Calculated properties

compound & space group & case & theory & remark & hole conductivity effective mass (directional harmonic mean) [m_e] \\
\hline
Li2MgCdN2 & R3m & on the lattice of Li2MgZnN2 & r²SCAN & - & 0.647 \\
Ba2BiTaO6 & C2/m & - & HLE16 & doubtful & 0.457 \\
C$_{10}$H$_6$Tl$_2$F$_4$N$_4$ & C2/m, monoclinic & external pressure of 4 GPa & GLLB-SC & doubtful & 2.378 \\
C$_8$H$_{12}$ & C2/c, monoclinic & - & GLLB-SC & doubtful & 5.131 \\
C$_2$H$_4$N$_2$Te$_2$ & P2$_1$/c, monoclinic & - & HSE06+D3 & doubtful & 1.056 \\
CsKPH$_5$ & Cm, monoclinic & - & optB88-vdW & doubtful & 2.036 \\
CO$_2$ (carbon dioxide) & Pnma, orthorhombic & - & r2SCAN+D3(BJ) & - & 3.677 \\
SrPbZr3O8 & Cm & - & r2SCAN+rVV10 & doubtful & 1.428 \\